First-principles data

Task: estimate the DFT-PBE result for thortveitite-type magnesium pyroarsenate (C2/m).
Answer: smallest first-neighbour distance of arsenic 1.705 Å and longest As–X distance (X = first-shell neighbor) 1.742 Å

Q: What does Stillinger-Weber (force field) give for Cd5HgS3Te3 (P3m1) (-1% biaxial strain in the (11-20) plane)?
A: The ΔE vs. the undeformed cell is 1.721 meV per atom and the mean in-plane stress σ<sub>∥</sub> (positive = tensile) is -0.939 GPa.

Task: estimate the GFN1-xTB (tight binding) result for wurtzite copper(I) chloride (P6<sub>3</sub>mc) (uniaxially strained by -1.6% along [1-100]).
Answer: lowest zone-centre optic mode frequency (negative when imaginary) 50.50 cm^-1

Q: What does TPSS give for perovskite thallium manganese fluoride (+2.25% uniaxial deformation along [001], cell otherwise fixed) (remark: doubtful)?
A: The electron effective mass m* is 0.48 m_0.

Task: estimate the PBE+D3(BJ) result for CaMgCl4 (C2/m) (C2/m order with 50% unlike pairs).
Answer: mean atomic volume 24.8 Å³ per atom

Q: What does PBE+U give for Rb<sub>2</sub>V<sub>4</sub>O<sub>7</sub> (P-31m)?
A: The magnetic moment is 0.61 μ_B/atom.

Task: estimate the DFT-r2SCAN result for In<sub>3</sub>PAs<sub>2</sub> (Pmm2) (+2% isotropic strain within the (001) plane) (remark: without LO-TO splitting).
Answer: top zone-centre optical mode 315 cm^-1

Task: estimate the PBE+D3(BJ) result for HfTiCl<sub>8</sub> (P2) (uniaxially strained by -1.5% along [001]).
Answer: low-frequency dielectric constant 6.3